Calculated properties

Sn3 Te4 Zn1 (space group R$\bar{3}$m) / PET-MAD-S 1.6 (machine-learned potential) / formation enthalpy -0.26 eV atom⁻¹
Al1 Y2 Zn1 (space group P4/mmm) / r²SCAN / cell volume per atom 23.0 A^3/atom
Co1 Cu1 S4 Sn1 (space group Imma) / BEEF-vdW / theoretical VBM–CBM gap 0.34 eV
Cd3 Pb2 Se1 Te4 (space group Cm) / AM05 / theoretical direct band gap 1.444 eV
ordered InSe$_{1.25}$S$_{0.75}$ (space group Cm), Cm-ordered, unlike-pair fraction 52% / r2SCAN+D3(BJ) / E − E(Cm order, 44% unlike pairs) -3.324 meV/atom
C1 Mo2 N1 Ti2 (space group Imm2), (100) biaxial strain, ε = -1.5% / optB88-vdW / density of states N(E) averaged over approximately E$_F$ ± 0.2 eV 0.953 states/eV per atom / energy difference ΔE with respect to the unstrained lattice 5.330 meV/atom / average in-plane stress (tensile positive) -4.062 GPa
Cl1 Ge1 H3 (space group Cmc2$_1$) / rVV10 / average electron effective mass 0.50 m_0
La1 Mn3 O4 (space group Pm$\bar{3}$n) / r²SCAN / cell volume per atom 12.7 A^3/atom